## BrClH2O2PbSr [#156], superlattice period 1 + 1
r2SCAN meta-GGA results
energy of formation: -1.76 eV/atom

## AuCuMg4Sr2 [#38], superlattice period 1 + 1
PET-MAD-S 1.6 (machine-learned potential) results
energy of formation: -0.30 eV/atom

## As5P5Sb2 [#6], superlattice period 1 + 1
DFT (PBEsol) results
energy of formation: 0.06 eV/atom

## AlGaLa2Mg2Y2 [#99], superlattice period 1 + 1
r2SCAN meta-GGA results
energy of formation: -0.34 eV/atom

## LaNi [#194]
AM05 results
remark: doubtful: it includes the strain energy of another functional's geometry
energy of formation: -0.21 eV/atom
measured: LaNi (Cmcm): formation enthalpy -49.6 kJ/mol (298 K, high temperature calorimetry)

## BaLaNO [#160]
RPA@r2SCAN results
energy of formation: -2.03 eV/atom

## CMgNb2 [#166]
PET-MAD-S 1.6 (machine-learned potential) results
energy of formation: -0.38 eV/atom

## AlB4In [#47], superlattice period 1 + 1
PBEsol+SOC results
energy of formation: 0.32 eV/atom

## B2SbP [Pmc21]
DFT (PBEsol) results
energy of formation: 0.05 eV/atom

## Mg2Pd3Au3 [P21/m], 2 + 2 superlattice
r2SCAN meta-GGA results
energy of formation: -0.47 eV/atom

## Mo3W3Si2 [R-3], 2 + 2 superlattice
HSE06 hybrid DFT results
energy of formation: -0.20 eV/atom

## AlB2-type B2Hf [#191]
MS2 results
remark: doubtful: it includes the strain energy of another functional's geometry
energy of formation: -1.02 eV/atom
measured: formation enthalpy -80 kcal/mol (298 K)